First-principles data

r2SCAN predicts that Ti6NbC (space group P-3m1) has a net magnetic moment μ of 0.0 Bohr magnetons per atom. HSE06 predicts that NaHg2InO4 (space group C2/m) has a computed energy gap of 2.8 eV. r2SCAN gives RbNi3Se4 (space group P6/mmm) a mean atomic volume of 26 Å³ per atom. r2SCAN predicts that BaNi2H6 (space group P6/mmm) has an E_f of -0.3 eV atom⁻¹.